RPBE on r2SCAN geometries run on TiC [No. 225], dissolved Sb, chemical-potential range limited by precipitation of the pure elements or by vacancies forming spontaneously, without other compounds as competing phases (remark: the same calculation in r2SCAN missed its lab check) finished: equilibrium activation energy Q for diffusion via C vacancies in the Ti-rich limit, measured from its lowest-energy site = 2.74 eV, activation energy for C-vacancy-mediated diffusion at equilibrium under C-rich conditions, referenced to the most stable site = 4.24 eV
RPBE on r2SCAN geometries run on WC [P-6m2], dissolved Sn, rich limits set by the pure elements or spontaneous vacancies, ignoring other compounds (remark: the same calculation in r2SCAN missed its lab check; this route is in doubt) finished: equilibrium activation energy Q for diffusion via C vacancies in the W-rich limit, measured from its lowest-energy site = 8.68 eV, activation energy for C-vacancy-mediated diffusion at equilibrium under C-rich conditions, referenced to the most stable site = 9.90 eV